crystal & system & method & remark & result \\
\hline
the reaction Ru(cymene)(chd)* → Ru(chd)* + cymene* on Ru(10-15) & chd: 1,3-cyclohexadiene, cymene: p-cymene & rev-vdW-DF2 & this method missed its lab check; an adsorbate's ring lies on the surface, and has nearly left its metal; the barrier may be too low, as DFT didn't follow the whole path & activation energy from the adsorbed reactant 0.66 eV \\
H transfer to the surface (Ta(CH$_{3}$)$_{3}$Cl$_{2}$* → Ta(CH$_{2}$)(CH$_{3}$)$_{2}$Cl$_{2}$* + H*) on the Al-terminated Al$_{3}$Ta(110) slab with a preadsorbed Ta layer of 17.9 atoms nm⁻² & in-plane cell area 1.4 nm² & r²SCAN+rVV10//rev-vdW-DF2 & the same calculation in rev-vdW-DF2 missed its lab check on clean surfaces' barriers; it may split as it lands & activation energy from the adsorbed reactant 0.26 eV \\
reaction Rh(cyclo[CCH2CH2CHCHCH2CH2CH])(acac)* → Rh(acac)* + cyclo[CCH2CH2CHCHCH2CH2CH]* on Rh(211) & acac: acetylacetonate & RPBE//rev-vdW-DF2 & an adsorbate's ring lies on the surface, and has nearly left its metal & activation energy from the adsorbed reactant 0.04 eV \\
reaction SiH(CH$_{3}$)$_{3}$* → Si(CH$_{3}$)$_{3}$* + H* on Ir(111) precovered with 1.9 hfac per nm² & 1.61 nm² cell, hfac: hexafluoroacetylacetonate & RPBE//rev-vdW-DF2 & the reactant is unbound in this method, so this means little & activation energy from the adsorbed reactant 0.10 eV \\
dissociation of adsorbed SiH$_{3}$CH$_{3}$ into adsorbed CH$_{3}$ and SiH$_{3}$ on mixed Co/Si-terminated CoSi(100) precovered with 20.5 cobalt atoms per nm² & in-plane cell area 1.17 nm² & RPBE//rev-vdW-DF2 & a pose with a barely broken bond is lower; an adsorbed state may be short-lived; it may split as it lands; the path may rise further; only an estimate, as no saddle converged; further bonds break past the saddle & activation energy from the adsorbed reactant 0.35 eV \\
elementary step CH$_{3}$CH(CH$_{3}$)OH* → CH$_{3}$CH(CH$_{3}$)O* + H* over Mo(110) in the presence of 1.7 adsorbed PhEt molecules per nm² & 1.75 nm² cell, PhEt: ethylbenzene & RPBE//rev-vdW-DF2 & the search may have missed a lower arrangement of the layer; the reactant is unbound in this method, so this means little & activation energy from the adsorbed reactant 0.38 eV \\
the reaction W(CH3)6* → W(CH2)(CH3)5* + H* on Si-terminated tetragonal WSi2(112) precovered with 3.2 N(CH3)2 per nm² & 1.24 nm² cell & optB88-vdW//rev-vdW-DF2 & the same calculation in rev-vdW-DF2 missed its lab check on clean surfaces' barriers & activation energy from the adsorbed reactant 1.36 eV; saddle-point energy with respect to the gaseous reactant 0.54 eV \\
elementary step CH$_{3}$OH* → CH$_{3}$O* + H* on the Al/Cu-terminated η2-CuAl(001) surface, with cell axes ordered b < c < a & - & rev-vdW-DF2 & this method missed its lab check & activation energy from the adsorbed reactant 0.43 eV; saddle-point energy with respect to the gaseous reactant -0.55 eV \\
dissociation of adsorbed RhCl(CO)$_{2}$ into adsorbed RhCl(CO) and CO on mixed Al/Rh-terminated RhAl(110) precovered with 15.8 aluminum atoms per nm² & in-plane cell area 1.01 nm² & RPBE//rev-vdW-DF2 & the surface itself rearranges; a bond is so stretched that an adsorbate may be little more than its pieces; an adsorbed state may be short-lived; it may split as it lands; the barrier may be far too high, as the path may not begin at the reactant's lowest pose; the saddle has no imaginary mode on a rigid slab & activation energy from the adsorbed reactant 0.33 eV \\
reaction MoCp2* → Mo(Cp)* + (Cp)* on Si-terminated Mo5Si3(110) & - & optB88-vdW//rev-vdW-DF2 & the same calculation in rev-vdW-DF2 missed its lab check; the barrier may be far too high, as the path may not begin at the reactant's lowest pose; the saddle is mainly another motion than the bond's breaking & activation energy from the adsorbed reactant 1.07 eV \\
reaction tmm* → CH2CCH2* + CH2* on Hf/N-terminated HfN(100) & tmm: trimethylenemethane & r²SCAN+rVV10//rev-vdW-DF2 & the same calculation in rev-vdW-DF2 missed its lab check & activation energy from the adsorbed reactant 1.99 eV \\
the reaction Mo(NH3)I2* → Mo(NH2)(HI)I* on Mo/N-terminated β-Mo2N(001) & - & r²SCAN+rVV10//rev-vdW-DF2 & the same calculation in rev-vdW-DF2 missed its lab check; the barrier may be far too high, as the path may not begin at the reactant's lowest pose; only an estimate, as no saddle converged & activation energy from the adsorbed reactant 2.71 eV \\
SiCl$_{2}$CH$_{3}$* dissociating to CH$_{3}$* + SiCl$_{2}$* on Mo/Si-terminated tetragonal MoSi$_{2}$ (110) & - & r²SCAN+rVV10//rev-vdW-DF2 & the same calculation in rev-vdW-DF2 missed its lab check & activation energy from the adsorbed reactant 1.30 eV \\
bond-breaking step that turns adsorbed CH$_{2}$C(C)NH$_{2}$ into adsorbed CHC(C)NH$_{2}$ plus hydrogen adatom on Co/Si-terminated CoSi$_{2}$(110) & - & rev-vdW-DF2 & this method missed its lab check & activation energy from the adsorbed reactant 0.47 eV \\
reaction TiCpCl3* → Ti(cyclo[CCHCHCHCH])Cl3* + H* on Si/Ti-terminated C54-TiSi2(131) (axes a < b < c) & - & optB88-vdW//rev-vdW-DF2 & the same calculation in rev-vdW-DF2 missed its lab check; the barrier may be too low, as DFT didn't follow the whole path; a much lower path may exist; it probably has a faster way to split & activation energy from the adsorbed reactant 1.64 eV; saddle-point energy with respect to the gaseous reactant -1.22 eV \\
reaction Al(N(CH3)2)2* → Al(N(CH3)2)* + N(CH3)2* on Al-terminated θ-CuAl2(001) precovered with 13.7 O per nm² & in-plane cell area 1.46 nm² & RPBE//rev-vdW-DF2 & the surface itself rearranges; the layer rearranges into a lower form than its reference; the layer has a lower arrangement that the search missed; the saddle has no imaginary mode on a rigid slab; counts from the reactant's rearranged layer; may include a further rebuilding of the surface & activation energy from the adsorbed reactant 0.12 eV \\
cyclo[CH$_{2}$CH$_{2}$CH$_{2}$CH$_{2}$CH]* -> cyclo[CH$_{2}$CH$_{2}$CH$_{2}$CHCH]* + H* on Al-terminated NiAl(100) & - & optB88-vdW//rev-vdW-DF2 & the same calculation in rev-vdW-DF2 missed its lab check & activation energy from the adsorbed reactant 0.91 eV \\
reaction Ru(acac)2(CO)2* → Ru(acac)2(CO)* + CO* on Al-terminated RuAl(100) precovered with 14.9 Al per nm² & 1.61 nm² cell, acac: acetylacetonate & RPBE//rev-vdW-DF2 & the program warned about an electronic state; an adsorbed state may be short-lived; the layer is metastable; the reactant is unbound in this method, so this means little & activation energy from the adsorbed reactant 0.86 eV \\
reaction Ni(CH2CHCH2)(Cp)* → Ni(CH2CHCH)(Cp)* + H* on Ni-terminated δ-Ni2Si(100) (axes b < a < c) precovered with 3.8 Cl per nm² & in-plane cell area 1.05 nm² & rev-vdW-DF2 & this method missed its lab check on clean surfaces' barriers; the layer rearranges into a higher form than its reference, and a lower one may exist; the barrier may be too high, as the path starts above the reactants' lowest state & activation energy from the adsorbed reactant 0.52 eV \\
the reaction SiH3N(CH3)2* → N(CH3)2* + SiH3* on Si-terminated NbSi2(10-12) precovered with 6.5 Br per nm² & 1.53 nm² cell & r²SCAN+rVV10//rev-vdW-DF2 & the same calculation in rev-vdW-DF2 missed its lab check on clean surfaces' barriers; the surface itself rearranges & activation energy from the adsorbed reactant 2.02 eV; saddle-point energy with respect to the gaseous reactant 1.61 eV \\
reaction Ni(CH2CHCH2)(Cp)* → Ni(cyclo[CCHCHCHCH])(CH2CHCH2)* + H* on Ni/Si-terminated NiSi(111) precovered with 2.6 H per nm² & in-plane cell area 1.16 nm² & r²SCAN+rVV10//rev-vdW-DF2 & the same calculation in rev-vdW-DF2 missed its lab check on clean surfaces' barriers; the layer rearranges into a higher form than its reference, and a lower one may exist & activation energy from the adsorbed reactant 0.96 eV; difference in gas-referenced transition-state energy between the covered and clean surfaces (covered − clean) 0.59 eV \\
reaction Ta((CH3)3CN)(HN(CH3)2)(N(CH3)2)N* → Ta((CH3)3CN)(N(CH3)2)N* + HN(CH3)2* on N-terminated ε-TaN(10-11) & - & r²SCAN+rVV10//rev-vdW-DF2 & the same calculation in rev-vdW-DF2 missed its lab check & activation energy from the adsorbed reactant 0.96 eV \\
reaction O2* → 2 O* on Si-terminated Mo3Si(110) precovered with 17.0 O per nm² & in-plane cell area 1.35 nm² & RPBE//rev-vdW-DF2 & the surface itself rearranges; the layer rearranges into a lower form than its reference; an adsorbed state may be short-lived; it may split as it lands; the layer has a lower arrangement that the search missed; counts from the reactant's rearranged layer; the search may have missed a lower arrangement of the layer; may include a further rebuilding of the surface & activation energy from the adsorbed reactant 0.62 eV \\
reaction Ni(CH2CHCH2)(Cp)* → Ni(cyclo[CCHCHCHCH])(CH2CHCH2)* + H* on Si-terminated NiSi2(111) precovered with 5.2 CH3 per nm² & in-plane cell area 1.15 nm² & RPBE//rev-vdW-DF2 & only an estimate, as no saddle converged; the reactant is unbound in this method, so this means little & activation energy from the adsorbed reactant 0.99 eV \\
reaction SiH3N(CH3)2* → N(CH3)2* + SiH3* on Si-terminated MnP-type RhSi(011) (axes b < a < c) precovered with 3.8 PF3 per nm² & in-plane cell area 1.58 nm² & r²SCAN+rVV10//rev-vdW-DF2 & the same calculation in rev-vdW-DF2 missed its lab check on clean surfaces' barriers; the layer rearranges into a higher form than its reference, and a lower one may exist; an adsorbed state may be short-lived; it may split as it lands; the barrier may be far too high, as the path may not begin at the reactant's lowest pose; only an estimate, as no saddle converged & activation energy from the adsorbed reactant 0.34 eV \\